Simulation summary

1. (010)-oriented KAuSe surface in Cmcm, No. 63, 12.2 Å film: LDA E_vac − E_VBM 4.5 eV
2. (001)-oriented Ti5Se4 surface in I4/m, No. 87, 3.4 Å film: HSE E_vac − E_VBM 3.7 eV